Computed values

When He at an interstitial site in Pd (Fm-3m) (at 1 bar He, assuming no compound formation) is calculated with DFT-r2SCAN (remark: not checked against measurements; run without spin, though r2SCAN would give the crystal moments), the log10 of the solubility in He atoms per host atom (100 °C) is -55.9, the log10 of the solubility in He atoms per host atom (400 °C) is -33.1 and the log10 of the solubility in He atoms per host atom (800 °C) is -22.5.